r²SCAN gives high-temperature V3O5 a formation energy of -2.69 eV per atom. In the lab, V3O5 (P2/c) shows a formation enthalpy of -1933 kJ/mol (298 K).
r2SCAN+rVV10 predicts that TiOsP [P-62m, hexagonal] has a formation energy of -0.92 eV per atom.
r2SCAN+rVV10 predicts that InTaS2 [R3m, rhombohedral] has a formation energy of -1.00 eV per atom.
r²SCAN gives NaLiAu2Ge2 [Imm2, orthorhombic] a formation energy of -0.35 eV per atom.